Formula  Symmetry  System  Method  Remark  Result
C<sub>4</sub>H<sub>20</sub>B<sub>4</sub>Cl<sub>2</sub>N<sub>2</sub>O<sub>6</sub>  P-1, triclinic  3 GPa  MACE-MPA-0+D3(BJ) (machine-learned potential)  -  shear modulus (Hill average) 7.67 GPa; Young's modulus (Hill average) 21.26 GPa; Poisson's ratio (Hill average) 0.386
GaAlSe<sub>3</sub>  Cmc2<sub>1</sub>, orthorhombic  uniaxial strain ∥ [001]: +1%  r2SCAN+D3(BJ)  -  hole mass (harmonic mean over directions) 0.715 m_e; energy relative to the unstrained cell 0.810 meV/atom; uniaxial stress, positive in tension 1.235 GPa
Ni<sub>3</sub>Ag<sub>2</sub>Ga  Cmmm, orthorhombic  -  PET-OMat-S (machine-learned potential)  without LO-TO splitting  highest zone-center phonon frequency 264 cm-1
Li2CrCl4  C2/m  -  HSE  -  calculated band gap 3.34 eV
Mg<sub>2</sub>PdAl  P6<sub>3</sub>/mmc, hexagonal  -  EAM (force field)  -  bulk modulus 61 GPa
FeCuSi  Cmcm, orthorhombic  16 GPa  LDA  -  density of states within about 0.4 eV of the Fermi level 0.583 states/eV per atom; largest spin moment on one atom 0.993 μB
ordered Mg<sub>0.5</sub>Zn<sub>0.5</sub>O  Pmmn, orthorhombic  -  SevenNet-l3i5 (machine-learned potential)  -  volume 9.9 Å³/atom
AlGaNAs  Pmm2, orthorhombic  -  LDA  -  density of states within about 0.4 eV of the Fermi level 0.140 states/eV per atom